Computed values

HSE06 with spin–orbit coupling gives Bi₄SnTe₇ (P-3m1) a undoped carriers of each sign (300 K) of 2.8e+18 per cm³, a undoped carriers of each sign (600 K) of 1.8e+19 per cm³ and a undoped carriers of each sign (900 K) of 4.6e+19 per cm³.